Formula, Symmetry, Case, Functional, Remark, Result
CoLi₇, Fm3̄m, -, HSE12, not the ground state, electronic density of states near the Fermi level (within about 0.2 eV) 0.355 states/eV per atom; near-EF spin polarization 0.59 %; maximum local spin moment 2.072 μB
Hf₂Ir₂Co₂InGa, P4̄m2, -, r²SCAN, -, a-axis lattice constant 4.574 angstrom; lattice constant c 5.925 angstrom; density 13.98 g cm⁻³; average nearest-neighbor distance 2.695 angstrom
TlRhSe2, R-3m, on the lattice of KRhSe2, PBEsol, -, C13 42.42 GPa; C33 57.01 GPa; C44 19.14 GPa; νH 0.333; polycrystalline P-wave velocity 3.113 km s⁻¹; transverse sound velocity vt of the polycrystalline aggregate 1.559 km s⁻¹
stibnite Sb₂S₃, -, strained +2.25% in shear between [001] and [010], r2SCAN+rVV10, -, directional harmonic mean hole mass ⟨1/mh*⟩⁻¹ 0.706 m_0
In₅GaNAs₅, Cm, pressure: 4 GPa, r²SCAN, -, largest In–ligand distance in the first coordination shell 2.665 angstrom; dilatation ΔV/V -5.348 %
K2Rb2TeSe, Imma, -, MACE-MPA-0 (machine-learned potential), -, ΔEf -1.06 eV per atom
AlB2-type NbB₂, P6/mmm, -, MACE-MPA-0 (machine-learned potential), -, compression modulus 269 GPa
TaNiGa, F4̄3m, -, vdW-DF3-opt1, -, cell volume per atom 15.3 Å³/atom